Crystal, Case, Functional, Remark, Quadrupole coupling C_Q of ¹⁷O [MHz]
amorphous InGaZnO4, "O atom (bonded to 2 In and 1 Zn; 2.44 Å from the defect) at interstitial H (charge -1; as a hydroxyl; nearest metals Zn at 2.3 Å, Zn at 2.5 Å, Zn at 2.6 Å, In at 2.7 Å and Ga at 3.3 Å)", HSE06 on r2SCAN geometries, "such values missed their lab check; a learned potential made the glass; it may ionize in a larger cell; metals trap two of the electrons, and in HSE06 such forms are almost never as stable as charge +1", 4.84
a-In–Ga–Zn–O with cation ratio In:Ga:Zn = 1:2:1, "O atom (bonded to 2 In, 1 Ga and 1 Zn; 3.15 Å from the defect) at an O vacancy holding one H (charge -1; as H on metal; the missing O was bonded to 1 In, 1 Ga and 1 Zn; nearest metals Ga at 1.7 Å, In at 2.1 Å, Zn at 2.5 Å, Ga at 2.9 Å and Ga at 3.1 Å)", LAK on r2SCAN geometries, "such values missed their lab check; a learned potential made the glass; it may ionize in a larger cell; metals trap two of the electrons, and in HSE06 such forms are almost never as stable as charge +1", -2.15